Calculated properties

Within DFT (PBEsol), Mo2Ag2Cu [I4mm] (pressurized to 8 GPa) is found to have a softest optical mode frequency at q = 0 (negative if unstable) of 90.19 cm^-1.
CaAuB [P-6m2] was studied in RPA@r2SCAN, where its formation energy per atom equals -0.1 eV per atom.
Pt5Ag [P4/mmm] was studied in vdW-DF-C09, where its softest optical mode frequency at q = 0 (negative if unstable) equals 48.46 cm^-1.
Within hybrid DFT (HSE06), Sc3In2Al2N7 [R-3m] (biaxially strained by -1% in the (0001) plane) is found to have a calculated lowest direct bandgap of 2.234 eV, an energy difference ΔE with respect to the unstrained lattice of 3.633 meV atom⁻¹ and an average in-plane stress (tensile positive) of -5.506 GPa.
Within r2SCAN0, Cd2Sn3O8 [C2/m] (pressurized to 3 GPa) is found to have a cell volume per atom of 13 Å3/atom.
Ag4Au2TaNbS8 [P-4m2] (-1% biaxial strain in the (001) plane) was studied in r2SCAN+SOC, where its calculated lowest direct bandgap equals 1.705 eV.
cubic perovskite SrSiO3 (-0.8% [110] uniaxial strain) was studied in HSE06+BSE, where its n at 589 nm including e–h interaction equals 1.981. As measured, unstrained SrSiO3 (monoclinic) has a refractive index of 1.637 (at 589 nm, larger of two listed indices).
NaInCl4 [I-4] was studied in DFT (PBEsol) (remark: doubtful: two programs disagree under PBEsol), where its cell volume per atom equals 34 Å3/atom.
CoAlGe [P4/nmm] ((110) biaxial strain, ε∥ = +2%, ε⊥ = 0) was studied in r2SCAN+SOC, where its magnetic moment equals 0.2 Bohr magnetons per atom.
Within PET-OMat-S (machine-learned potential), Al2SiSe [I-42d] is found to have a shear modulus (VRH average) of 34.91 GPa, an E_VRH of 87.27 GPa, a single-crystal elastic constant C11 of 89.45 GPa, a single-crystal elastic constant C12 of 43.89 GPa, a single-crystal elastic constant C13 of 40.48 GPa and a single-crystal elastic constant C33 of 94.61 GPa.
Within PET-MAD-S 1.6 (machine-learned potential), Rb2Li4PSb [Pmm2] is found to have a cell volume per atom of 27 Å3/atom.
Mg5ZnO6 [P-6m2] (biaxially strained by +2% in the (11-20) plane) was studied in DFT (r2SCAN), where its calculated band gap equals 3.2 eV.
Zn4SeS2Te [Cm] was studied in r2SCAN+D3(BJ)-ATM, where its cell volume per atom equals 22 Å3/atom.
Zr4O [Pm-3m] was studied in DFT (PBEsol), where its intrinsic resistivity at 300 K equals 19 uOhm cm.
BaAgZn2 [Fm-3m] (constrained to the BaMgZn2 lattice) was studied in HSE12s, where its density of states within about 0.2 eV of the Fermi energy equals 0.871 states/eV per atom and its average vF equals 4.372 10⁵ m/s.
Within hybrid DFT (HSE06), Mn2As [P4/nmm] (+1% [100] uniaxial strain) is found to have a calculated band gap of 0.0 eV.